{"compound": "RuAu2O5", "space_group": "#1", "method": "r2SCAN", "mass per unit volume [g/cm3]": 5.95, "energy relative to the most stable decomposition products [meV atom⁻¹]": 177, "cohesive energy [eV/atom]": 3.78}
{"compound": "SiCO4", "space_group": "P2/c", "method": "r2SCAN+rVV10", "mass per unit volume [g/cm3]": 2.07, "energy relative to the most stable decomposition products [meV atom⁻¹]": 29, "cohesive energy [eV/atom]": 6.18}
{"compound": "Co3Cu2O5", "space_group": "#160", "method": "r2SCAN+U", "mass per unit volume [g/cm3]": 6.23, "energy relative to the most stable decomposition products [meV atom⁻¹]": 47}
{"compound": "Pb8O7S", "space_group": "#6", "method": "r2SCAN+rVV10", "mass per unit volume [g/cm3]": 9.15, "energy relative to the most stable decomposition products [meV atom⁻¹]": 56, "cohesive energy [eV/atom]": 4.13}
{"compound": "NbZr5C5", "space_group": "#12", "method": "r2SCAN", "mass per unit volume [g/cm3]": 6.65, "energy relative to the most stable decomposition products [meV atom⁻¹]": 66, "cohesive energy [eV/atom]": 7.50, "total density of states (TDOS) at EF [per eV per atom]": 0.29}
{"compound": "NiIn2O5", "space_group": "C2/m", "method": "r2SCAN+U", "mass per unit volume [g/cm3]": 6.65, "energy relative to the most stable decomposition products [meV atom⁻¹]": 96}
{"compound": "GeTa2Te6", "space_group": "#12", "method": "r2SCAN+rVV10", "mass per unit volume [g/cm3]": 8.04, "energy relative to the most stable decomposition products [meV atom⁻¹]": 98, "cohesive energy [eV/atom]": 4.21, "total density of states (TDOS) at EF [per eV per atom]": 0.49}
{"compound": "AlCoNa2O4", "space_group": "#166", "method": "r2SCAN", "mass per unit volume [g/cm3]": 4.36, "energy relative to the most stable decomposition products [meV atom⁻¹]": 15, "cohesive energy [eV/atom]": 4.91}
{"compound": "NbO2F", "space_group": "Cmcm", "lab value": "NbO2F (cubic, Pm-3m): density 4 g/cm³ (298 K)", "method": "r2SCAN", "mass per unit volume [g/cm3]": 3.43, "energy relative to the most stable decomposition products [meV atom⁻¹]": 125, "cohesive energy [eV/atom]": 6.22}
{"compound": "cinnabar-type HgSe", "space_group": "P3221", "lab value": "HgSe (F-43m): cohesive energy 80 kcal/mol, or 1.73 eV per atom; HgSe (tiemannite, F-43m): density 8.26 g/cm³ (given as specific gravity of mineral)", "method": "r2SCAN+rVV10", "mass per unit volume [g/cm3]": 8.89, "cohesive energy [eV/atom]": 1.98}
{"compound": "Be2Zn2CdTe5", "space_group": "#122", "method": "r2SCAN+rVV10", "mass per unit volume [g/cm3]": 5.58, "cohesive energy [eV/atom]": 2.98}
{"compound": "TiCr2In", "space_group": "Fm-3m", "method": "r2SCAN", "mass per unit volume [g/cm3]": 6.62, "energy relative to the most stable decomposition products [meV atom⁻¹]": 175, "cohesive energy [eV/atom]": 3.47, "total density of states (TDOS) at EF [per eV per atom]": 1.31}
{"compound": "AgCaTe2", "space_group": "#1", "method": "r2SCAN", "mass per unit volume [g/cm3]": 5.67, "energy relative to the most stable decomposition products [meV atom⁻¹]": 23, "cohesive energy [eV/atom]": 3.35}
{"compound": "PtZnS2", "space_group": "#10", "system": "spin-paired calculation", "method": "r2SCAN+rVV10", "mass per unit volume [g/cm3]": 7.04, "cohesive energy [eV/atom]": 4.17}
{"compound": "MoRuScO6", "space_group": "#5", "method": "r2SCAN", "mass per unit volume [g/cm3]": 5.59, "energy relative to the most stable decomposition products [meV atom⁻¹]": 71, "cohesive energy [eV/atom]": 5.93}
{"compound": "MgTe", "space_group": "#109", "lab value": "MgTe (phase not stated): cohesive energy 571 kJ/mol (heats of formation); MgTe (wurtzite, P63mc): density 3.85 g/cm³", "method": "r2SCAN+rVV10", "mass per unit volume [g/cm3]": 2.90, "energy relative to the most stable decomposition products [meV atom⁻¹]": 411, "cohesive energy [eV/atom]": 2.78}
{"compound": "CoFe3B3", "space_group": "#63", "method": "r2SCAN", "mass per unit volume [g/cm3]": 7.17, "energy relative to the most stable decomposition products [meV atom⁻¹]": 91, "cohesive energy [eV/atom]": 5.50, "total density of states (TDOS) at EF [per eV per atom]": 0.53}
{"compound": "MoCrO4", "space_group": "#109", "method": "r2SCAN+U", "mass per unit volume [g/cm3]": 5.53, "energy relative to the most stable decomposition products [meV atom⁻¹]": -12}
{"compound": "Mg3O2", "space_group": "#164", "method": "r2SCAN", "mass per unit volume [g/cm3]": 2.98}
{"compound": "HgGe2Bi2", "space_group": "P21/m", "method": "r2SCAN+rVV10", "mass per unit volume [g/cm3]": 8.83, "energy relative to the most stable decomposition products [meV atom⁻¹]": 50, "cohesive energy [eV/atom]": 2.74, "total density of states (TDOS) at EF [per eV per atom]": 0.18}
{"compound": "GaFe5Ge2", "space_group": "#139", "method": "r2SCAN", "mass per unit volume [g/cm3]": 7.98, "cohesive energy [eV/atom]": 4.23, "total density of states (TDOS) at EF [per eV per atom]": 0.539}
{"compound": "Au5Fe2As3", "space_group": "#6", "method": "r2SCAN+rVV10", "mass per unit volume [g/cm3]": 13.38, "energy relative to the most stable decomposition products [meV atom⁻¹]": 89, "cohesive energy [eV/atom]": 3.80, "total density of states (TDOS) at EF [per eV per atom]": 0.29}
{"compound": "Al2FeNiS5", "space_group": "#5", "method": "r2SCAN+rVV10", "mass per unit volume [g/cm3]": 3.06, "energy relative to the most stable decomposition products [meV atom⁻¹]": 65, "cohesive energy [eV/atom]": 4.50}
{"compound": "SbBSeS3", "space_group": "#1", "method": "r2SCAN+rVV10", "mass per unit volume [g/cm3]": 3.68, "energy relative to the most stable decomposition products [meV atom⁻¹]": 19, "cohesive energy [eV/atom]": 3.84}
{"compound": "BiGa3O6", "space_group": "Cmc21", "method": "r2SCAN", "mass per unit volume [g/cm3]": 6.57, "energy relative to the most stable decomposition products [meV atom⁻¹]": 9, "cohesive energy [eV/atom]": 4.68}
{"compound": "LaTe3", "space_group": "#63", "lab value": "density 6.88 g/cm³ (orthorhombic (pseudotetragonal))", "method": "r2SCAN+rVV10", "mass per unit volume [g/cm3]": 6.70, "cohesive energy [eV/atom]": 4.19, "total density of states (TDOS) at EF [per eV per atom]": 0.196}
{"compound": "Ni2La2Te5", "space_group": "#5", "method": "r2SCAN+rVV10", "mass per unit volume [g/cm3]": 7.19, "energy relative to the most stable decomposition products [meV atom⁻¹]": 42, "cohesive energy [eV/atom]": 4.52, "total density of states (TDOS) at EF [per eV per atom]": 0.34}
{"compound": "SnMn3Ti3Ge2", "space_group": "#189", "method": "r2SCAN", "mass per unit volume [g/cm3]": 6.43, "cohesive energy [eV/atom]": 4.30, "total density of states (TDOS) at EF [per eV per atom]": 0.305}
{"compound": "Ga2BaGeTe5", "space_group": "#4", "method": "r2SCAN", "mass per unit volume [g/cm3]": 5.22, "energy relative to the most stable decomposition products [meV atom⁻¹]": 61, "cohesive energy [eV/atom]": 3.24}
{"compound": "VZrSbO7", "space_group": "#2", "method": "r2SCAN+rVV10", "mass per unit volume [g/cm3]": 5.81, "energy relative to the most stable decomposition products [meV atom⁻¹]": -51, "cohesive energy [eV/atom]": 5.97}
{"compound": "W4CaAs4", "space_group": "#65", "system": "spin-paired calculation", "method": "r2SCAN", "mass per unit volume [g/cm3]": 10.37, "cohesive energy [eV/atom]": 5.11, "total density of states (TDOS) at EF [per eV per atom]": 0.722}
{"compound": "ZnGeF4", "space_group": "P21", "method": "r2SCAN", "mass per unit volume [g/cm3]": 4.28, "energy relative to the most stable decomposition products [meV atom⁻¹]": 46, "cohesive energy [eV/atom]": 3.85}